Computed values

Within HSE06 hybrid DFT, a neutral selenium monovacancy (site 2 of 3) in a sheet of ordered In0.5Ga0.5Se0.75Te0.25 (supercell size: 32 atoms) is found to have a calculated max. energy gap near EF of 1.539 eV and a calculated highest occupied to lowest unoccupied eigenvalue gap of 1.539 eV.